Q: What does r²SCAN give for an H atom (neighbours Zn at 1.77 Å (which has 3 O), In at 1.86 Å (5 O); nearest O at 2.61 and 2.64 Å; H at 2.19 Å) at an O vacancy holding two H (charge 0; as two H on metals; the missing O was bonded to 3 In and 1 Zn; nearest metals Zn at 1.9 Å, In at 2.1 Å, In at 2.2 Å, In at 2.7 Å and Zn at 3.2 Å) in In-Zn-O in the amorphous phase (In:Zn at. ratio 1:1) (remark: such values missed their lab check, which had only other elements; a learned potential made the glass)?
A: The quadrupole coupling C_Q of ²H is 0.063 MHz and the field-gradient asymmetry η is 0.13.

Q: What does DFT-LDA give for Be-Si co-doped wurtzite AlN with 25% Be and 25% Si on the cation sites (unstressed, disorder represented by a single Al24Be12Si12N48 quasirandom cell) (remark: the same calculation in HSE06 missed its lab check)?
A: The computed band gap (counting any defect levels) is 3.7 eV.

Q: What does LAK on r2SCAN geometries give for heavily doped SiGe (F-43m) with 0.926% substitution of Si by In ([In] = 2.2×10²⁰ cm⁻³) (atomically ordered alloy, neutral dopants on a regular lattice, r2SCAN cell of the dopant-free crystal, SOC off) (remark: the same calculation in HSE06 missed its lab check)?
A: The computed change in the band gap on doping (between the host-like band edges) is -0.061 eV.

Q: What does rev-vdW-DF2 with spin-orbit coupling give for a 3-layer stack of InSe in AbbA CaaC AbbA stacking (stacking order: bottom → top, anions: uppercase, doping: symmetric dual gate, carrier temperature: 300 K, geometry: fixed) (remark: not checked against measurements)?
A: The share of the carriers on layer 1 from the bottom with 1×10¹³ electrons per cm² is 0.33, the share of the carriers on layer 2 from the bottom with 1×10¹³ electrons per cm² is 0.34, the share of the carriers on layer 3 from the bottom with 1×10¹³ electrons per cm² is 0.33, the share of the carriers on layer 1 from the bottom with 3×10¹³ electrons per cm² is 0.33, the share of the carriers on layer 2 from the bottom with 3×10¹³ electrons per cm² is 0.33 and the share of the carriers on layer 3 from the bottom with 3×10¹³ electrons per cm² is 0.33.

Task: estimate the ωB97M-V//ωB97X-D3(BJ) result for the insertion reaction Al(CH3)2Cl + SiCl2 → Al(SiCl3)(CH3)2 in the gas phase.
Answer: reaction enthalpy at 298 K -61.9 kJ/mol, Gibbs energy of reaction at 100 °C and 1 bar 1.0 kJ/mol, Gibbs energy of reaction at 200 °C and 1 bar 18.9 kJ/mol, Gibbs energy of reaction at 300 °C and 1 bar 36.8 kJ/mol and Gibbs energy of reaction at 400 °C and 1 bar 54.7 kJ/mol

Task: estimate the rev-vdW-DF2 result for Si(OEt)4 adsorbed on bare cubic TaN(100), distorted (coverage 0.65 per nm², intact) (remark: the thin slab distorts; the surface is metastable, as it has a lower form).
Answer: shortest bond from adsorbate O to surface Ta 2.21 Å

Q: What does rev-vdW-DF2 give for Pt(111) with adsorbed AlH?
A: The shortest bond from adsorbate Al to surface Pt is 2.46 Å and the Al-H bond length within the adsorbate is 1.58 Å.

Q: What does PBEsol on r2SCAN+rVV10 geometries give for CaTiO3 (perovskite, 8 f.u. cell, 6 La in place of Ca, 6 Al in place of Ti) (one quasi-random cell, stress-free, space group Amm2, pseudocubic axes a ≤ b ≤ c) (remark: not checked against measurements)?
A: The mean Born effective charge of Ca along a is 2.53 e, the mean Born effective charge of Ca along b is 2.84 e, the mean Born effective charge of Ca along c is 2.84 e, the mean Born effective charge of La along a is 4.29 e, the mean Born effective charge of La along b is 4.33 e and the mean Born effective charge of La along c is 4.33 e.

Task: estimate the r²SCAN result for the Al adatom on the terminating Al layer of I4/mmm-phase Al4Ca(101) (ideal bulk truncation, energetically most favorable termination) (remark: not checked against measurements; this ideal face wouldn't be stable in equilibrium).
Answer: effective formation energy (against the bulk, stoichiometric crystal at 300 °C) -0.17 eV

Task: estimate the r2SCAN+rVV10//rev-vdW-DF2 result for cyclo[C(CHC)CHCHCHCH]* + * → cyclo[C(CC)CHCHCHCH]* + H* over Mo(110) (remark: not checked against measurements).
Answer: reaction energy (each species adsorbed separately) -0.27 eV

Task: estimate the RPBE ΔSCF on r2SCAN+rVV10 geometries result for a C atom (in C10H9Ru; bonded to 2 C and Ru, and to Ru of the surface) of reacted RuCp2 (split into C10H9Ru (on Al and Ru) and H (on Ru)) on clean RuAl(110) surface (adsorbed at an areal density of 1.00/nm²) (remark: its lab check passed, but had no case like this; other products may be lower).
Answer: core-level C 1s binding energy (from the Fermi level, calibrated to one measured line) 284.46 eV

Q: What does LAK on r2SCAN geometries give for an O atom (bonded to 1 In, 2 Ga and 1 Zn at 1.83 to 2.43 Å) in amorphous phase of In-Ga-Zn-O with 1:3:2 cation stoichiometry (defect-free quenched configuration #4) (remark: such values missed their lab check; a learned potential made the glass)?
A: The quadrupole coupling C_Q of ¹⁷O is -2.82 MHz.

Task: estimate the r²SCAN result for interfacial O in the Ru(0001)/Ti-TiN(111) coincidence interface (Ti-terminated TiN) (most stable interstitial site, 1.01 nm² per solute atom, 16:13 coincidence of surface unit cells, 13.9° in-plane rotation, strain in TiN of 0.3% and 0.3%) (remark: not checked against measurements; an idealized interface, with no sites tried inside the TiN).
Answer: segregation energy from an interstitial site in bulk Ru (negative if bound) -3.74 eV

Task: estimate the LAK result for A15 GaNb3 (r2SCAN-relaxed structure) (remark: the lattice has imaginary phonons at 295 K in one or more functionals).
Answer: mean Fermi velocity 3.35 ×10⁵ m/s

Q: What does r2SCAN+rVV10 give for the reaction GeH3* → GeH* + H2(g) (elimination from an adsorbed fragment; the group's H leaves with one of its own H atoms) at two bonded surface atoms (Ge-GeH3 and Ge-H) on Si(110) surface with all other surface sites capped by H (1.25 nm² surface cell) (remark: the saddle covers only part of the step; the surface rearranged as it relaxed)?
A: The H-H distance at the transition state (a bond that the reaction forms) is 1.18 Å, the Ge-H distance at the transition state (a bond that the reaction breaks, shorter of two) is 1.65 Å, the Ge-H distance at the transition state (a bond that the reaction breaks, longer of two) is 1.75 Å and the lower bound on the transition state's imaginary frequency is 935 cm-1.

Q: What does r²SCAN give for a single interstitial Na atom in a-ZrSiO4 (net charge +1, mean of the cells) (remark: a learned potential made the glass)?
A: The Bader charge of Na (at the transition state of migration) is 0.88 e, the net spin moment (at the transition state of migration) is 0 μB, the distance from Na to its nearest atom (at the transition state of migration) is 2.10 Å and the strain energy of the glass (at the transition state of migration) is 0.90 eV.